Simulation summary

At the a collision-limit estimate on PBE0-D3(BJ) level, the gas-phase reaction Ti(hmds)(OMe)3 → Ti(OMe)3 + hmds (hmds: bis(trimethylsilyl)amido) (remark: not checked against measurements) shows a log10(k∞,max/s⁻¹) at 200 °C of -17.0, a log10(k∞,max/s⁻¹) at 300 °C of -10.0 and a log10(k∞,max/s⁻¹) at 400 °C of -5.1.
At the ωB97X-D3(BJ) level, gaseous SnH3(NiPr2) (name: (diisopropylamido)trihydridotin) shows a maximum H-Sn-N angle of 112 deg.
At the ωB97M-V/SMD//B3LYP-D4 level, hydrolytic cleavage of the silicon–oxygen bond of the SiO2 model compound SiF3-OSi(OH)3 facilitated by aqueous H2SO4 (with 3 extra water molecules treated explicitly, 1 mol L⁻¹ preassembled etchant, via an associative pathway) (remark: this method missed its lab check; no saddle was found, so a constrained structure stands in for it) shows a ΔG‡(TS1) vs. separated reactants (Si–O formation, 25 °C) of 25.6 kJ mol⁻¹.
At the RPBE level, Si at the [0001] Σ13 (31-40) symmetric tilt grain boundary in hcp Ru (one solute per 0.83 nm² of boundary area) (remark: only its sign in r2SCAN was checked against measurements; the host has moments that may be an artifact) shows a Rice-Wang ΔW_sep per solute, most favorable free-surface site on either side of the fracture (< 0 embrittling) of -0.35 eV.
According to DFT-HSE06, rock-salt TaC in Fm-3m (r2SCAN structure) has a resistivity–mean free path product, constant-λ approximation of 7.00 ×10⁻¹⁶ Ω m².
According to B2GP-PLYP-D3(BJ)//ωB97X-D3(BJ), gaseous BiMe3 (name: trimethylbismuth) has an adiabatic ionization potential of 7.95 eV.
At the DFT-HSE06 level, the carbon-carbon pair (C_i–C_i) in diamond (C) (charge -1, spin 1/2, about C1 symmetry, nucleus: C with 3 C at 1.28 to 1.38 Å, part of the defect, 2.4 Å from the atom with the most spin) shows an A(¹³C) principal value (smallest in magnitude) of 0.09 MHz, an intermediate-magnitude principal value of the ¹³C hyperfine tensor of -2.06 MHz, a largest-magnitude principal value of the ¹³C hyperfine tensor of 14.5 MHz and a core-polarization contribution to the ¹³C isotropic hyperfine coupling constant of -6.51 MHz.
According to ωB97X-D3(BJ), gaseous NbI (name: niobium monoiodide) has a Nb–I separation of 2.616 Å.
At the HSE06 on r²SCAN geometries level, an O atom (bonded to 4 In; 3.42 Å from the defect) at an O vacancy (charge 0; the missing O was bonded to 3 In; nearest metals In at 1.9 Å, In at 2.5 Å, In at 2.5 Å, In at 3.1 Å and In at 3.3 Å) in non-crystalline In-Zn oxide of metal composition In:Zn = 5:1 (remark: such values missed their lab check; a learned potential made the glass; it may ionize in a larger cell) shows a ¹⁷O quadrupole coupling constant (C_Q) of -2.45 MHz.
At the RPBE//rev-vdW-DF2 level, the reaction Ir(acac)3* → Ir(acac)2* + acac* on Ir(111) precovered with 3.7 NH per nm² (1.61 nm² cell, acac: acetylacetonate) (remark: the search may have missed a lower arrangement of the layer; the reactant is unbound in this method, so this means little) shows an activation barrier relative to the adsorbed reactant of 4.27 eV.
At the HSE06 on r²SCAN geometries level, an O atom (bonded to 2 In, 1 Ga and 1 Zn at 1.85 to 2.38 Å) in InGaZnO4 quenched into the amorphous state at 3 K ps⁻¹ (quenched structure 8, no defects) (remark: such values missed their lab check; a learned potential made the glass) shows a ¹⁷O quadrupole coupling constant (C_Q) of -1.68 MHz.
According to CCSD(T)//ωB97X-D3(BJ), the gas-phase dissociation SeH(SMe) → SeH + SMe (remark: not checked against measurements) has a bond dissociation energy at 0 K of 2.30 eV.
According to ωB97X-D3(BJ), the gas-phase protolysis Ti(N(CH3)2)4 + HCOOH → Ti(N(CH3)2)3(HCOO) + HN(CH3)2 has a Ti-O distance (new bond, first product) of 2.14 Å, a first-product Mayer bond order for the newly created Ti–O bond of 0.92, a q_Hirshfeld(Ti) in product 1 of 0.50 e, an interatomic distance R(H-N) of the newly created bond in the second product of 1.01 Å and a MBO of the newly formed H–N bond in product 2 of 0.98.
At the r²SCAN on HSE06 geometries level, the vacancy-magnesium pair (V_Zn–Mg_Zn) in ZnO (charge 0, spin 1, about C1 symmetry, nucleus: Mg with 4 O at 1.89 to 1.98 Å, part of the defect, 3.33 Å from the atom with the most spin) (remark: the isotropic part lacks core polarization) shows a ²⁵Mg isotropic hyperfine coupling constant of 0.28 MHz and an anisotropic ²⁵Mg hyperfine coupling constant b (A∥ = a + 2b) of -0.03 MHz.
At the r²SCAN-D4//ωB97X-D3(BJ) level, gas-phase MoO2Cl fragmenting into MoOCl and atomic oxygen (remark: not checked against measurements) shows a bond dissociation energy at 0 K of 6.47 eV.
At the PBEsol + transition-state theory with r²SCAN vibrations level, CoSi in P213 (0.2 at.% excess Si) (remark: the same calculation in r2SCAN missed its lab check on diffusion in compounds; the vibrations' electronic state is unsure; a lower path may exist) shows a lg D of Si at 100 °C, mass-transport diffusivity rather than tracer diffusivity, D in cm² s⁻¹ of -55.5, a lg D of Si at 300 °C, mass-transport diffusivity rather than tracer diffusivity, D in cm² s⁻¹ of -35.3 and a lg D of Si at 400 °C, mass-transport diffusivity rather than tracer diffusivity, D in cm² s⁻¹ of -29.7.
According to r²SCAN+rVV10, the etch step (*O)3SiF + Cl(g) → (*O)2SiClF + *O• (Cl• breaking the Si-O back bond, from the Si side) on F/α-cristobalite SiO2(101) at a coverage of 4.9 nm⁻² (simulation box with 1.63 nm² in-plane area) has a zero-point energy correction to the barrier relative to the adsorbed reactant of -0.05 eV.
At the ωB97M(2)//PBE0-D3(BJ) level, the gas-phase reaction Al(CH2CHCH2)Cl2 → AlCl2 + CH2CHCH2 (remark: not checked against measurements) shows an enthalpy of reaction at 298 K of 282.8 kJ mol⁻¹.
According to rev-vdW-DF2//r²SCAN+rVV10, the reaction NH3(g) → NH2* + H* (dissociative adsorption) at two neighbouring top atoms (bare Si and bare Si) on otherwise H-covered Si(111) (1.15 nm² cell) (remark: r2SCAN+rVV10 missed its lab check on barriers) has a surface reaction barrier from the adsorbed reactant, E_act of 0.42 eV, an ETS − E(separated reactants) of -1.09 eV and an activation energy of the reverse reaction of 1.43 eV.
According to DFT-PBEsol, antipolar orthorhombic (Pbca) ZrO2 doped with 6.25 cat.% Be, charge-compensated by oxygen vacancies on 3.12% of the O sites (fully relaxed Zr30Be2O62 supercell, one special quasi-random structure) (remark: not checked against measurements) has an energy relative to the polar orthorhombic Pca2_1 phase of 0.4 meV per formula unit.
At the DFT-r2SCAN level, the O atom (of those within 4 Å) whose 1s level changes most at an O vacancy holding one H (charge -1; with two electrons trapped on metals) in amorphous Ga-Zn oxide (Ga:Zn = 1:1) (remark: such values missed their lab check; a learned potential made the glass; most sites are probably less stable than at charge +1) shows an absolute value of C_Q(¹⁷O), averaged over 6 sites of 4.26 MHz, a minimum magnitude of the ¹⁷O quadrupolar coupling constant C_Q over 6 sites of 1.74 MHz, a maximum magnitude of the ¹⁷O quadrupolar coupling constant C_Q over 6 sites of 5.25 MHz and a 1σ dispersion in the magnitude of C_Q (e²qQ/h) for ¹⁷O over 6 sites of 1.29 MHz.
At the rev-vdW-DF2 level, MoH2Cp adsorbed on Mo(321) shows a shortest adsorbate-surface Mo-Mo bond length of 2.51 Å, a shortest interfacial C–Mo bond, adsorbate C to surface Mo of 2.24 Å, a shortest interfacial H–Mo bond, adsorbate H to surface Mo of 1.89 Å, a length of the longest Mo-C bond within the adsorbed species of 2.49 Å, a d_max(C-C) within the adsorbate of 1.54 Å and a length of the longest Mo-H bond within the adsorbed species of 1.95 Å.
At the TASK level, Hf_i near the m-HfO2(001)/a-SiO2 interface (1.1 Å deep in the amorphous SiO2 measured from interface #2, number of O bonds 5 for charge +4 e and 6 for charge -2 e) (remark: one site in one model; includes a wider rearrangement of the stack; the defect moves or rebonds away from this site; not converged with the cell's size; the same calculation in HSE06 missed its lab check) shows a defect level (+4/+2) measured from the valence band edge of monoclinic HfO2 of 3.38 eV.
At the DFT (LDA) level, rocksalt MgO with 2 Mg replaced by Be in a supercell of 16 formula units (one quasi-random cell, (111) film at +1% biaxial strain, space group P1, pseudocubic axes a ≤ b ≤ c, single domain at 0 K and fixed strain) (remark: not checked against measurements; r2SCAN+rVV10 misses the rise in permittivity seen in real (Be,Mg)O films) shows a through-thickness large-signal dielectric constant κ for a ±1 MV/cm field swing of 9.80, a through-thickness polarization induced by a 1 MV/cm field of 0.78 μC/cm² and a stored energy density at an out-of-plane field of 1 MV/cm of 0.39 J/cm³.